DFT results

| crystal | space group | system | method | remark | result |
|---|---|---|---|---|---|
| Cd1 Li1 Rb1 S2 | #119 | neutral missing lithium atom (VLi), 25-atom cell, chemical potentials of the pure elements | r2SCAN+D3(BJ) | - | formation energy 3.34 eV |
| beta-zinc diphosphide | #14 | bromine-for-zinc substitution (BrZn) (site 1 of 2), sublattice concentration 1/16 | HSE06 hybrid DFT | - | ΔE_sub 3.51 eV |
| Co1 Cu3 Ni1 | #8 | - | HSE06 hybrid DFT | - | density of states within about 0.4 eV of the Fermi energy 0.287 states/eV per atom; spin polarization near E_F -21.76 %; largest local spin magnetic moment μ_spin 2.150 Bohr magnetons |
| NaBa2O6I | I4/mmm | S substituting for O, 1 in 18 | GGA-PBEsol | - | ΔE_sub 2.86 eV |
| Ge1 Hg1 Rb2 Se4(100) surface | #82 | thickness t = 3.9 Å | N12-SX | - | electron affinity 3.24 eV |
| Al4 B1 N4 P1 | #8 | - | GGA-PBEsol | - | density of states within about 0.4 eV of the Fermi energy 0.087 states/eV per atom |
| L12 TaIr₃ | #221 | - | HSE12s | - | density of states within about 0.4 eV of the Fermi energy 0.220 states/eV per atom |
| YNbSi | P4/nmm | - | SCAN+rVV10 | - | density of states within about 0.2 eV of the Fermi energy 0.994 states/eV per atom |
| Fe1 Pt1 Sb2 Ti2 | #122 | - | r2SCAN+rVV10 | doubtful | harmonic average of the effective mass of holes over crystal directions 0.658 m0 |
| Cl6 Cs1 Mg1 Tl1(11-20) surface | #149 | thickness t = 6.6 Å | GGA-PBEsol | - | electron affinity 5.23 eV |
| Ir1 Rh5 W2 | #38 | - | WC | - | density of states within about 0.4 eV of the Fermi energy 0.690 states/eV per atom |
| Tl4InBr5 | I4/m | - | r2SCAN meta-GGA | - | mean atomic volume 37.2 Å^3/atom |
| Nb1 Ni1 Ti1 | #46 | neutral missing nickel atom (VNi), 24-atom cell, chemical potentials of the pure elements | PET-OMat-S (machine-learned potential) | - | formation energy 1.95 eV |
| PbO2 | Pnma | Cu substituting for Pb, 1 in 8 | GGA-PBEsol | - | density of states within about 0.4 eV of the Fermi energy 0.282 states/eV per atom; spin polarization near E_F 8.50 %; total spin moment m_s of the cell 0.987 Bohr magnetons; largest local spin magnetic moment μ_spin 0.361 Bohr magnetons |
| Ge2 Hf1 Ta2(100) surface | #127 | thickness t = 13.9 Å | GGA-PBEsol | - | density of states within about 0.2 eV of the Fermi energy 0.581 states/eV per atom |
| Au12 Cu3 Zn1 | #123 | - | MACE-MPA-0 (machine-learned potential) | - | elastic stiffness constant C44 33.41 GPa; ν_VRH 0.407 |
| Al2 Cu2 Pd3 Pt1 | #42 | - | r2SCAN meta-GGA | - | density of states within about 0.4 eV of the Fermi energy 0.263 states/eV per atom; shear modulus (VRH average) 55.97 GPa; aggregate Young's modulus Y (VRH) 152.4 GPa; enthalpy of mixing ΔH_mix from the Pmmm end members Pt₂CuAl and Pd₂CuAl -5.588 meV atom⁻¹; ν_VRH 0.362; polycrystalline longitudinal elastic wave velocity v_l 4.940 km s⁻¹ |
| Ga4 S1 Se3 | #31 | neutral hydrogen in an interstitial position (Hᵢ), 32-atom supercell | optB86b-vdW | - | calculated largest E_g near the Fermi energy 0.652 eV; calculated energy separation between the highest filled and lowest empty states 0.000 eV |
| Cu1 Ru4 Zr5(101) surface | #123 | thickness t = 12.6 Å | BEEF-vdW | - | vacuum work function 3.92 eV |
| Bi1 Co1 Cu1 In1(110) surface | #26 | thickness t = 12.9 Å | WC | - | calculated band gap 0.00 eV |
| O16 Se1 Sr2 Te1 V4 | #12 | - | optB88-vdW | - | effective mass of electrons 1.22 m0 |
| O6 Sc1 Y3 | #148 | iridium-for-scandium substitution (IrSc) (site 1 of 2), sublattice concentration 1/4 | GW (G₀W₀@PBEsol) | - | calculated largest E_g near the Fermi energy 3.855 eV; calculated energy separation between the highest filled and lowest empty states 3.855 eV |
| Hg2 Te3 Zn1(100) surface | #119 | thickness t = 4.5 Å | HSE06 hybrid DFT | - | valence band maximum below the vacuum level 5.48 eV |
| B1 Co1 La1 N1 | #129 | - | GGA-PBEsol | - | mean atomic volume 12.5 Å^3/atom |
| Ge1 Pt8(100) surface | #139 | thickness t = 16.5 Å | r2SCAN+SOC | - | density of states within about 0.2 eV of the Fermi energy 0.993 states/eV per atom |
| Ag1 Rh1 Te4 | #10 | neutral missing tellurium atom (VTe) (4-fold site), 24-atom supercell | GGA-PBEsol | - | density of states within about 0.4 eV of the Fermi energy 0.446 states/eV per atom |
| Cu1 S3 Sn1 | #11 | - | vdW-DF | - | calculated band gap 0.00 eV |
| As2 Ba2 Mn2 O1 | #12 | neutral missing arsenic atom (VAs), 28-atom supercell | r2SCAN meta-GGA | - | average nearest-neighbor outward relaxation at the defect site -0.137 Å; maximum host-atom displacement Δr_max 0.243 Å |
| TaAs | Pnma | - | r2SCAN meta-GGA | - | a-axis lattice constant 6.261 Å; b-axis lattice constant 3.511 Å; c 6.484 Å; ρ 11.92 g/cm³; mean NN distance 2.569 Å; average distance between Ta and its 8 nearest neighbours 2.741 Å |
| CoAsP | P21/c | - | GGA-PBEsol | - | calculated band gap 0.40 eV |
| BaSi₂ (barium silicide) | #191 | magnesium-for-silicon substitution (MgSi), sublattice concentration 1/24 | PET-OMAD-S (machine-learned potential) | - | ΔE_sub -0.06 eV |
| barite-type potassium borofluoride | - | - | HSE06 hybrid DFT | - | calculated smallest direct gap 10.30 eV |